Calculations on the cleavage of the Ga–Sb bond by HCl in water for the GaCl₂(H₂O)-SbH₂ cluster model of GaSb (extra explicit H2O: 3, etchant: 1 mol/L, preassociated, pathway: metal binds incoming ligand first) with r2SCAN-D4/SMD//B3LYP-D4 (remark: this method missed its lab check; the vibrations don't confirm a saddle; includes the metal's uptake of water; the metal may hold too few waters) yield a Gibbs energy ΔG of the Ga–Sb bond-breaking transition state TS3 at 25 °C referenced to infinitely separated reactants of 41.1 kJ/mol.
With LC-ωPBE-D3(BJ)/SMD//B3LYP-D4, we obtain for the breaking of the Si-N bond of the SiN_x model cluster Si(NHSiH₃)₂(OH)-NHSiH₃ by the H₃PO₄/H₃O⁺ pair in water (1 M pre-complexed etchant, +3 explicit H2O, associative route) (remark: this method missed its lab check) a Gibbs energy ΔG of the Si–N bond-breaking transition state TS3 at 25 °C referenced to infinitely separated reactants of 7.9 kJ/mol and a free energy of the product complex with respect to the isolated reactants at 25 °C of -29.9 kJ/mol.
With PBE0-D3(BJ)/SMD//B3LYP-D4, we obtain for Si–Si hydrolysis of Si(SiH₃)₃-SiH₃ (silicon cluster model, aqueous, NH₃-assisted) (with 3 extra explicit water molecules and 1 M etchant, via an associative route) (remark: this method missed its lab check; in ωB97M-V/SMD it lies below a neighboring minimum, so is no barrier from that side) a relative Gibbs energy of the third transition state (hydrogen transfer, 25 °C, separated reactants = 0) of 90.2 kJ/mol.
Calculations on the aqueous cleavage of the Si-N bond of Si(SiH3)2(NH2)-NHSiH3 (a cluster model of silicon-rich nitride) by HF with H3O⁺ (3 further explicit waters, etchant at 1 mol/L, its parts already together, associative path) with PBE0-D3(BJ)/SMD//B3LYP-D4 (remark: this method missed its lab check; no saddle was found, so a constrained structure stands in for it) yield a Gibbs energy ΔG of the Si–N bond-breaking transition state TS3 at 25 °C referenced to infinitely separated reactants of -26.7 kJ/mol.
With ωB97M-V/SMD//B3LYP-D4, we obtain for HF₂⁻ attack on the Si-Si bond of Si(OH)₃-SiH₂PH₂ in water (cluster model of P-doped silicon) (with 3 extra explicit water molecules and 1 M etchant, via an associative route) (remark: this method missed its lab check; in ωB97M-V/SMD it lies below a neighboring minimum, so is no barrier from that side) a relative Gibbs energy of the third transition state (hydrogen transfer, 25 °C, separated reactants = 0) of 29.8 kJ/mol.
With PBE0-D3(BJ)/SMD//B3LYP-D4, we obtain for the aqueous etch step in which water breaks the Si-O bond of the Sn-silicate cluster Si(OH)₃-OSn(OH)₃ with the aid of H₃PO₄ (with 3 extra explicit water molecules and 1 M etchant, via an associative route) (remark: this method missed its lab check; in ωB97M-V/SMD it lies below a neighboring minimum, so is no barrier from that side; includes the metal's uptake of water; the metal may hold too few waters; forms with a further bridge, which can be much lower, were left out) a relative Gibbs energy of the third transition state (hydrogen transfer, 25 °C, separated reactants = 0) of 4.7 kJ/mol.
With ωB97M-V/SMD//B3LYP-D4, we obtain for aqueous-phase scission of the silicon–oxygen bond in Si(OH)₂F-OSiH₃ (a molecular model for SiO₂) by the HF₂⁻ ion (with 2 extra explicit water molecules and 1 M etchant, via an associative route) (remark: this method missed its lab check; no saddle was found, so a constrained structure stands in for it) a Gibbs energy ΔG of the Si–O bond-breaking transition state TS3 at 25 °C referenced to infinitely separated reactants of 28.8 kJ/mol.
Calculations on hydrolytic cleavage of the germanium–oxygen bond of the GeO₂ model compound Ge(OGeH₃)₂(OH)-OGeH₃ by H₃O⁺ in aqueous acid (with 3 extra explicit water molecules and 1 M etchant, via an associative route) with r2SCAN-D4/SMD//B3LYP-D4 (remark: this method missed its lab check; probably too high, as the hydronium must stay beside the bond) yield a Gibbs energy ΔG of the Ge–O bond-breaking transition state TS3 at 25 °C referenced to infinitely separated reactants of 39.3 kJ/mol and a free energy of the product complex with respect to the isolated reactants at 25 °C of 16.7 kJ/mol.
Calculations on the aqueous cleavage of the Ge-Ge bond of GeH(GeH3)(OH)-GeH3 (a cluster model of germanium) by HF with H3O⁺ (3 further explicit waters, etchant at 1 mol/L, its parts already together, associative path) with ωB97M-V/SMD//B3LYP-D4 (remark: this method missed its lab check; in ωB97M-V/SMD it lies below a neighboring minimum, so is no barrier from that side) yield a relative Gibbs energy of the third transition state (hydrogen transfer, 25 °C, separated reactants = 0) of 137.4 kJ/mol.
Calculations on Si–N bond cleavage in the silicon nitride cluster model Si(NHSiH₃)₂(NH₂)-NHSiH₃ by HF with HCl in aqueous solution (1 M pre-complexed etchant, +3 explicit H2O, associative route) with ωB97M-V/C-PCM//B3LYP-D4 (remark: this method missed its lab check) yield a Gibbs energy ΔG of the Si–N bond-breaking transition state TS3 at 25 °C referenced to infinitely separated reactants of -55.5 kJ/mol and a free energy of the product complex with respect to the isolated reactants at 25 °C of -119.4 kJ/mol.
With DLPNO-CCSD(T)/CBS//B3LYP-D4 plus ωB97M-V/SMD solvation, we obtain for Si–As bond cleavage in SiF₃–AsH₂ (cluster model of As-doped Si) by aqueous OH⁻ (with 3 extra explicit water molecules and 1 M etchant, via an associative route) (remark: this method missed its lab check; in ωB97M-V/SMD it lies below a neighboring minimum, so is no barrier from that side) a relative Gibbs energy of the third transition state (hydrogen transfer, 25 °C, separated reactants = 0) of -30.2 kJ/mol and a ΔG_TS4 relative to the sum of the isolated reactants (H transfer, T = 25 °C) of -20.7 kJ/mol.
Calculations on the aqueous cleavage of the B-O bond of B(OH)F-OSi(OH)3 (a cluster model of borosilicate glass) by F⁻ with NH4⁺ (1 M pre-complexed etchant, +3 explicit H2O, associative route) with ωB97M-V/SMD//B3LYP-D4 (remark: this method missed its lab check; no saddle was found, so a constrained structure stands in for it) yield a Gibbs energy ΔG of the B–O bond-breaking transition state TS3 at 25 °C referenced to infinitely separated reactants of 49.7 kJ/mol.
Calculations on the aqueous cleavage of the Si-O bond of Si(OSiH3)2(OCH3)-OSiH3 (a cluster model of SiO2) by H3PO4 (3 further explicit waters, etchant at 1 mol/L, associative path) with r2SCAN-D4/SMD//B3LYP-D4 (remark: this method missed its lab check; in ωB97M-V/SMD it lies below a neighboring minimum, so is no barrier from that side) yield a Gibbs energy ΔG of the Si–O bond-breaking transition state TS3 at 25 °C referenced to infinitely separated reactants of 73.0 kJ/mol.
With r2SCAN-D4/SMD//B3LYP-D4, we obtain for the aqueous cleavage of the Ti-O bond of Ti(OH)3-OTi(OH)3 (a cluster model of TiO2) by acetic acid (3 further explicit waters, etchant at 1 mol/L, a path on which the metal first binds the new group) (remark: this method missed its lab check; no saddle was found, so a constrained structure stands in for it; includes the metal's uptake of water; the metal may hold too few waters; forms with a further bridge, which can be much lower, were left out) a Gibbs energy ΔG of the Ti–O bond-breaking transition state TS3 at 25 °C referenced to infinitely separated reactants of 16.6 kJ/mol.
Calculations on the aqueous cleavage of the Si-Si bond of SiH2(NH2)-SiH3 (a cluster model of silicon-rich nitride) by water (pure water, 3 explicit water molecules added, via the associative pathway) with LC-ωPBE-D3(BJ)/SMD//B3LYP-D4 (remark: this method missed its lab check; in ωB97M-V/SMD it lies below a neighboring minimum, so is no barrier from that side) yield a relative Gibbs energy of the third transition state (hydrogen transfer, 25 °C, separated reactants = 0) of 59.1 kJ/mol.
Calculations on the Si(NH₂)(OH)₂-N(SiH₃)₂ + N(CH₃)₄⁺/OH⁻ reaction in water (Si–N cleavage, silicon nitride cluster model) (1 M pre-complexed etchant, +3 explicit H2O, associative route) with ωB97M-V/SMD//B3LYP-D4 (remark: this method missed its lab check; in ωB97M-V/SMD it lies below a neighboring minimum, so is no barrier from that side) yield a relative Gibbs energy of the third transition state (hydrogen transfer, 25 °C, separated reactants = 0) of 1.7 kJ/mol.
Calculations on the aqueous cleavage of the Si-C bond of SiH-CH2 at a corner of the cage Si4(CH2)6, whose other corners bear H (a cluster model of SiC) by acid hydrolysis with H3O⁺ (3 more waters included explicitly, 1 mol dm⁻³ etchant, proceeds dissociatively) with PBE0-D3(BJ)/SMD//B3LYP-D4 (remark: this method missed its lab check; no saddle was found, so a constrained structure stands in for it; in ωB97M-V/SMD it lies below a neighboring minimum, so is no barrier from that side; probably too high, as the hydronium must stay beside the bond) yield a Gibbs free energy change from the separate reactants to transition state 3 (forming the Si–O bond and transferring H) at 25 °C of 173.6 kJ/mol.